First-principles data

orthorhombic HfWO4 (hafnium tungsten oxide) [Pmn2_1, no. 31], (010)-oriented surface, 9.8 Å thin film; DFT-r2SCAN; theoretical band gap: 0.00 eV
karrooite (MgTi2O5) [Cmcm], (001) surface, 10.0 Å film; MACE-MPA-0 (machine-learned potential); surface energy: 1.11 J/m²
rhombohedral CdHgSeTe [R3m, no. 160], neutral Te-on-Se antisite, simulation box of 28 atoms; PBE0; theoretical largest energy gap near the Fermi level: 0.922 eV; theoretical E_LUMO − E_HOMO: 0.922 eV
baddeleyite-type TiO2 [P21/c], (001) surface, 12.3 Å film; DFT-r2SCAN; electron affinity (EA): 4.91 eV; vs measured: TiO2 (phase not stated): electron affinity 3.9 eV
B2 AgF; DFT-PBEsol; cell length a: 2.952 Å; ρ: 8.189 g/cm^3; nearest-neighbor distance averaged over all atoms: 2.557 Å; mean separation ⟨d⟩ between silver and its 8 closest neighbors: 2.557 Å; vs measured: AgF (Fm-3m): density 7.076 g/cm³ (293 K)
NbNiAl2 [I-4m2], (100) surface, 9.4 Å film; DFT-PBEsol; nearest-neighbor distance averaged over all atoms: 2.548 Å; slab thickness between the outermost nuclei: 7.734 Å; shortest interatomic distance d_min: 2.437 Å
MgZnSe2 [R3m], (11-20) surface, 6.1 Å film; HSE06@PBE; ionization potential (IP): 6.47 eV
hexagonal NbWS4 (niobium tungsten sulfide) [P-6m2, no. 187], Sc on the Nb site, 1 in every 4 substituted; PBE+D3(BJ); density of states N(E) averaged over approximately E_F ± 0.4 eV: 0.274 states/eV per atom
orthorhombic PtNiSi2 (platinum nickel silicide) [Pmc2_1, no. 26], (110)-oriented surface, 9.0 Å thin film; SevenNet-0 (machine-learned potential); surface energy: 0.85 J/m²
orthorhombic TiNbSi4 (titanium niobium silicide) [Amm2, no. 38]; PW91; density of states N(E) averaged over approximately E_F ± 0.4 eV: 0.410 states/eV per atom
monoclinic Ga7FeSe8 (gallium iron selenide) [Cm, no. 8], middle impurity pair; MACE-MPA-0+D3(BJ) (machine-learned potential); pair interaction energy E_int (negative values indicate attraction): -0.198 eV
Cu2InAlO4 [R-3m]; mBJ; theoretical largest energy gap near the Fermi level: 0.999 eV; theoretical E_LUMO − E_HOMO: 0.999 eV
hexagonal Sn2KAsBr2 [P-6m2, no. 187], neutral vacant Br site, simulation box of 24 atoms; DFT-HSE06 (remark: doubtful); cell spin magnetic moment: 0.500 Bohr magnetons; maximum local spin moment: 0.067 Bohr magnetons
VSnSe4 [P2/m], sheet, 2 layers; DFT-r2SCAN; density of states N(E) averaged over approximately E_F ± 0.2 eV: 0.418 states/eV per atom; spin polarization ratio near the Fermi energy: 61.91 %
orthorhombic Cs-Ba-Na compound Cs4Ba3Na5 [Amm2, no. 38]; MACE-MPA-0 (machine-learned potential) (remark: doubtful: it relaxed to a cell whose proportions differ from the given one's by over 8%); modulus of rigidity (Hill average): 1.54 GPa; Hill Young's modulus E_H: 4.12 GPa; maximum phonon frequency at Γ (simulation cell): 103.1 cm^-1; energy of mixing ΔE_mix (reference states: CsBa2 and CsNa2, both in space group P63/mmc): 21.34 meV/atom
Cs2NF [Imm2], (100) surface, 5.6 Å film; DFT-r2SCAN (remark: doubtful: it includes the strain energy of another functional's geometry); surface energy: -1.18 J/m²